Calculated properties

With r2SCAN on HSE06 geometries, we obtain for Fe on Ga's site next to In on Ga's site in wurtzite GaN [P63mc] (charge 0, spin 5/2, about Cs symmetry) a total net spin on iron atoms of 3.99 electrons, a total net spin on gallium atoms of 0.12 electrons, a total net spin on indium atoms of 0.01 electrons and a total net spin on nitrogen atoms of 0.88 electrons.